Simulation summary

crystal, space group, functional, density of electronic states g(E) within roughly 0.2 eV on either side of the Fermi level [states/eV per atom]
Li2AgNbO4, P-6m2, DFT (PBE), 0.203